[DFT-r2SCAN] wurtzite GaN (space group P63mc, no. 186), vacancy on the Ga sublattice paired with Si substituting for Ga (VGa–SiGa), overall spin moment 1 μB when the defect charge is -1, 0 μB when it is -2 (remark: from an extrapolated curve; such barriers missed their lab check, and real ones can be far lower): Eb,p (classical, CC diagram, q = -2 before capture) = 1.21 eV